Simulation summary

At the PBE level, the (001) surface of Ru2GeSi in P21 (4.8 Å film) shows a surface formation energy of 1.97 J/m^2. At the PET-MAD-S 1.6 (machine-learned potential) level, intermetallic AgAl(11-20) surface in No. 187 (7.4 Å thin film) shows a surface formation energy of 1.03 J/m^2. At the r2SCAN+D3(BJ)-ATM level, lacunar spinel GaMo4S8(001) surface in No. 216 (14.5 Å thin film) (remark: doubtful: it includes the strain energy of another functional's geometry) shows a surface formation energy of 0.60 J/m^2. At the PBE level, MnP-type iridium monosilicide(001) surface in No. 62 (12.5 Å thin film) (remark: doubtful: it includes the strain energy of another functional's geometry) shows a surface formation energy of 2.41 J/m^2. At the r2SCAN level, a (100)-oriented surface of zirconium titanium nitride (ZrTiN) in No. 31 (6.4 Å thin film) (remark: doubtful: it includes the strain energy of another functional's geometry) shows a surface formation energy of 2.37 J/m^2. At the r2SCAN level, cryolite-type Cl6Na3Sc(010) surface (10.8 Å thin film) (remark: doubtful: it includes the strain energy of another functional's geometry) shows a surface formation energy of 0.33 J/m^2. At the PBE level, a (010)-oriented surface of scandium indium nitride (Sc3InN4) in No. 12 (8.1 Å thin film) shows a surface formation energy of 2.35 J/m^2. At the LAK level, lithium nitride hydride(001) surface in No. 88 (7.4 Å thin film) (remark: doubtful: it includes the strain energy of another functional's geometry) shows a surface formation energy of 0.82 J/m^2. According to PET-MAD-S 1.6+D3(BJ) (machine-learned potential), the (11-20) surface of GaAlPSb in R3m (6.2 Å film) has a surface formation energy of 0.84 J/m^2. At the PBEsol level, intermetallic Ag2CuSn(100) surface in No. 31 (6.9 Å thin film) shows a surface formation energy of 0.85 J/m^2. According to PET-MAD-S 1.6 (machine-learned potential), B20 cobalt monosilicide(001) surface in No. 198 (8.9 Å thin film) has a surface formation energy of 2.06 J/m^2. At the MACE-MPA-0 (machine-learned potential) level, GeNiSiTi(100) surface in No. 31 (7.7 Å thin film) shows a surface formation energy of 1.35 J/m^2. At the PBE level, CGe3(11-20) surface in No. 156 (3.6 Å thin film) shows a surface formation energy of 0.30 J/m^2. At the AM05 level, a (100)-oriented surface of cobalt nickel silicide (CoNiSi2) in No. 4 (13.2 Å thin film) (remark: doubtful: it includes the strain energy of another functional's geometry) shows a surface formation energy of 2.48 J/m^2. At the BLYP level, a (110)-oriented surface of dreyerite (bismuth vanadium tetraoxide) (10.5 Å thin film) (remark: doubtful: it includes the strain energy of another functional's geometry) shows a surface formation energy of 0.36 J/m^2. At the LDA level, rock-salt manganous oxide(001) surface in No. 225 (11.1 Å thin film) (remark: not the ground state; doubtful: it includes the strain energy of another functional's geometry) shows a surface formation energy of 1.11 J/m^2.